{"formula": "CoCp2 adsorbed on amorphous SiO2 with 4.1 Si-CH3 per nm²", "case": "adsorbed as the whole molecule, 0.69 per square nanometre", "xc": "r2SCAN+rVV10", "remark": "one small patch, and a learned potential made the glass", "min. nonbonded d(H···O), H in adsorbate, O in surface [Å]": 2.40, "maximum adsorption-induced Co–C bond length change [Å]": -0.051, "largest-magnitude change in C-C bond length on adsorption (signed) [Å]": 0.026}